DFT (r2SCAN) gives a Ga atom (bonded to 4 O; 2.91 Å from the defect) at an O vacancy holding one H (charge -1; as H on metal; the missing O was bonded to 2 In and 2 Zn; nearest metals In at 1.4 Å, In at 2.3 Å, Zn at 2.4 Å, Zn at 3.1 Å and Zn at 3.1 Å) in amorphous In-Ga-Zn-O (In:Ga:Zn = 2:1:3) (remark: such values missed their lab check; a learned potential made the glass; it may ionize in a larger cell; metals trap two of the electrons, and in HSE06 such forms are almost never as stable as charge +1) a ⁷¹Ga quadrupolar coupling constant C_Q of 19.5 MHz and a η_Q of 0.80.

PBEsol on r²SCAN geometries gives vanadium on a zirconium site at a coherent twin boundary on (111) passing through the cation plane in ZrN (Fm-3m, no. 225) (remark: not checked against measurements; this method finds another magnetic state) a segregation energy at the site closest to the fault plane (negative = bound) of 0.309 eV and a segregation energy at the lowest-energy site near the fault (negative = bound) of 0.042 eV.

DFT (r2SCAN) predicts that Ni diffusion via vacancies in TiSi2 (Cmcm, no. 63) (substituting for Si, with an Si vacancy partner, cell setting a < c < b) has a net Bader charge of the Ni atom in the transition state of -0.29 e, a μ(Ni) at the transition state of 0 Bohr magnetons, a relaxation volume ΔV_rel at the transition state of -6.4 Å³, a shortest Ni–Si separation in the transition-state geometry of 2.46 Å and a shortest Ni–Ti separation in the transition-state geometry of 2.55 Å.

r²SCAN ΔSCF on r²SCAN+rVV10 geometries gives a surface Si atom (bonded to O and 2 C, and to N of the adsorbate; 1.5 Å below the adsorbate-free surface's top heavy atom) beside reacted NH (turned into CH4N (with CH3 from the slab, on Si)) on α-cristobalite SiO2(101) with 2.4 OSiMe3 and 2.4 OH per nm² (coverage 0.61 per nm²) (remark: its lab check passed, but had no case like this; one of several forms of this termination; other products may be lower) an E_B(Si 2p3/2) (adsorbate-free surface E_vac = 0, calibrated to one experimental line) of 106.27 eV, a Si 2p3/2 binding energy shift relative to the substrate peak of -1.57 eV, an initial-state contribution to the Si 2p3/2 core-level shift relative to the substrate peak of -1.32 eV and a final-state term of ΔE_B(Si 2p3/2) relative to the substrate peak of -0.25 eV.